First-principles data

When Ti6AgIn5 in Cmmm is calculated with r²SCAN, the EFG Vzz (Ag) is -8.99 ×10²¹ V/m² and the Ag quadrupolar asymmetry parameter ηQ is 0.05.
When GeV2I6 in C2/m, monoclinic is calculated with r2SCAN+U+rVV10, the calculated Eg^dir is 2.22 eV and the calculated band gap with SOC is 2.13 eV.
We ran r²SCAN on PtAg2Au5 in Pbam, orthorhombic and found that its ΔHf is -0.05 eV atom⁻¹.
We ran r²SCAN on Ti6AgSb2 in P-62m and found that its cell volume per atom is 18.4 Å^3/atom.
We ran r²SCAN on NbRh5Si in P4/mmm, tetragonal and found that its N_4d(EF) of Nb in states/(eV·Nb atom) is 0.30, its N_4d(EF) of Rh in states/(eV·Rh atom) is 0.62 and its N_3p(EF) of Si in states/(eV·Si atom) is 0.14.
When YPdAuIn in F-43m, cubic is calculated with r²SCAN, the reflectivity for light of wavelength 450 nm is 26 %, the reflectivity for light of wavelength 550 nm is 67 %, the reflectivity for light of wavelength 633 nm is 73 % and the reflectivity for light of wavelength 650 nm is 74 %.
When Pt6CuAl in P4/mmm, tetragonal is calculated with r²SCAN, the lightness (L*) is 85, the a* coordinate in CIELAB color space is -2, the CIE b* is 5 and the C*ab is 5.
We ran r2SCAN+rVV10 on C14H10Br2N2 in P21/c and found that its absolute value of eQV_zz/h at the bromine nucleus is 546 MHz and its maximum bromine nuclear quadrupole resonance (NQR) frequency is 273 MHz.